Simulation summary

Q: What does r2SCAN+rVV10 give for a Hf atom (in C12H27HfO3; bonded to 3 O, and to 2 O of the surface) of reacted Hf(OtBu)4 (split into C12H27HfO3 (on O) and C4H9O (on Mo)) on 0.5 ML O(3-fold hollow)/Mo(110)-(2×1) (0.55 nm⁻² coverage) (remark: other products may be lower)?
A: The min. Hf-O bond distance is 1.91 Å, the largest bonded Hf–O distance is 1.95 Å, the d_min(Hf_ads–O_surf) is 2.19 Å, the longest adsorbate–surface Hf–O bond is 2.35 Å and the vertical offset Δz from the highest non-H atom of the pre-adsorption surface is 1.9 Å.

Task: estimate the r2SCAN+rVV10 result for a surface Hf atom (bonded to 6 O, and to Cl of the adsorbate; 1.8 Å below the adsorbate-free surface's top heavy atom) beside intact adsorbed SiMe2Cl2 on hydroxylated monoclinic HfO2 (-111) facet with 2.3 terminal OH and 2.3 μ-OH groups per nm² (0.76 nm⁻² coverage) (remark: partly dissociated, with a bond stretched by over 18%; at best metastable, as a reacted form is lower).
Answer: min. Hf-O bond distance 2.08 Å, largest bonded Hf–O distance 2.26 Å and Hf–Cl bond length to the adsorbate 2.61 Å